Computed values

Crystal	Symmetry	Method	Density of states at the Fermi level [per eV per atom]
In8Au3La3	C2/m	r2SCAN	0.40
UB4	P4/mbm	r2SCAN	0.11
InAuPtRh	F-43m	r2SCAN	0.19
Be26CeLa	F432	r2SCAN	0.28
Sr2NiRh4Sn3	P-4m2	r2SCAN	0.54
Sn4Ag4Sr3	Immm	r2SCAN	0.49
GaCu3Sc2	R-3m	r2SCAN	0.57
TiHfSc2As4	P2/m	r2SCAN	0.35
Ir2Ge5	C2/c	r2SCAN	0.31
Zr3Fe8Ga	P3m1	r2SCAN	0.58
Ce3Ni2B2N3	I4/mmm	r2SCAN	0.61
Zn2Ni2Sc	C2/m	r2SCAN	0.52
Ga4InAu3Ba2	P-4m2	r2SCAN	0.47
ZnAuAc	P63/mmc	r2SCAN	0.67
AgRh2La2	Immm	r2SCAN	0.63
PtCu2Si	Imm2	r2SCAN	0.38
Ca6Au5P	Cmmm	r2SCAN	0.44
W3CaO9	P21/m	r2SCAN+U	0.11
Am3Mn4LaO12	Pm	r2SCAN+U	0.053
CuYRbSe3	P21/m	r2SCAN+rVV10	0.60
Nb5WMo6	Immm	r2SCAN	0.53
Pt4Pd4Sb	I4/mmm	r2SCAN	0.90
BaPd2SnSb	P4/nmm	r2SCAN	0.50
Sn4CuCo	P4/mmm	r2SCAN	0.31